DFT results

Within PBE, manganese ruthenium arsenide (MnRuAs) (P-62m, hexagonal) (ε_biax = -2% in the (0001) plane) is found to have a density of states N(E) averaged over approximately E_F ± 0.2 eV of 0.505 states/eV per atom, a spin polarisation in the vicinity of the Fermi level of -11.78 %, a largest on-site spin moment of 3.516 μB and a direction-averaged in-plane stress σ_ip (positive for tension) of -5.837 GPa.

InB5N5P (P3m1, trigonal) was studied in r2SCAN+D3(BJ), where its density of states N(E) averaged over approximately E_F ± 0.4 eV equals 0.264 states/eV per atom.

Within SevenNet-l3i5 (machine-learned potential), rubidium tungsten oxide (RbW2O6) (Fm-3m, cubic) is found to have a volume of 14 Å³/atom.

Within r2SCAN+D3(BJ), ordered Ge0.5Si0.5O2 (C2, monoclinic) (at 6 GPa) is found to have a theoretical lowest direct bandgap of 5.000 eV.

Within r2SCAN, MgZnO2 (P-3m1) (+2.4% uniaxial strain along [11-20], other dimensions held) is found to have a CBM effective mass of 0.33 m_0.

TiMo2SiC4 (P3m1) (P3m1 order with 10% unlike pairs) was studied in r2SCAN, where its heat of formation equals 0.1 eV atom⁻¹.

Mo2RuCoSi2 (Pmmm) (+2.4% biaxial strain in the (001) plane) was studied in PBE, where its volume equals 16 Å³/atom.

Within PBEsol, cobalt zinc oxide (CoZnO2) (P3m1, trigonal) is found to have a magnetic moment of 0.7 μB per atom.

β-Mg2P2O7 (C2/m) (+1.6% biaxial strain in the (001) plane, other dimensions held) was studied in PBEsol, where its direction-averaged hole mass m_h (harmonic mean) equals 2.250 m_0 and its direction-averaged in-plane stress σ_ip (positive for tension) equals 3.994 GPa.

Mo3NbS8 (P-6m2) was studied in PBE+D3(BJ), where its heat of formation equals -1.0 eV atom⁻¹.

Within rSCAN, hafnium niobium oxide (HfNb3O8) (Immm, orthorhombic) (at 3 GPa) is found to have a density of states N(E) averaged over approximately E_F ± 0.4 eV of 0.433 states/eV per atom.

Within HSE06, ordered Sn0.25Si0.75 (R3m, rhombohedral) (ε_biax = +4.5% in the (0001) plane) is found to have a theoretical lowest direct bandgap of 0.488 eV.

Within PET-OMat-S (machine-learned potential), ZrRu3C (Pm-3m) (remark: without LO-TO splitting) is found to have a highest Γ-point phonon frequency of 510 cm-1.

cubic perovskite ZrSrO3 was studied in PBE, where its heat of formation equals -3.3 eV atom⁻¹. When ZrSrO3 (Pnma) is measured, the formation enthalpy is -1778.2 kJ/mol (298 K).

Sc2SeTe2 (R3m, rhombohedral) was studied in PBE+D3(BJ), where its elastic constant C13 equals 16.66 GPa, its elastic constant C33 equals 51.93 GPa, its elastic constant C44 equals 14.87 GPa and its Poisson's ratio (Voigt–Reuss–Hill average) equals 0.248.

lithium indium antimonide (Li2InSb) (P4/mmm, tetragonal) (ε_biax = +1.6% in the (001) plane) was studied in PBE+D3(BJ), where its theoretical band gap equals 0.0 eV.